| Crystal | Case | Theory | Remark | Stable charge across the gap of In0.5Ga0.5As [e] |
|---|---|---|---|---|
| an As vacancy with added 2 H near the interface of Al2O3 on As-terminated In0.5Ga0.5As(001) | 1.1 Å into the In0.5Ga0.5As from interface 1, the upper As-terminated (001) face of In0.5Ga0.5As against Al2O3 | TASK | one site in one model; shallow levels aren't counted | 1 |
| interstitial hydrogen close to the interface between pseudomorphic In$_{0.5}$Ga$_{0.5}$As and InP(001) | 3.1 Å into In$_{0.5}$Ga$_{0.5}$As off interface 1, relaxed to 1 As bond(s) at charge +1 and to 1 Ga bond(s) at charge -1 | HISS | one site in one model; shallow levels aren't counted | 1 |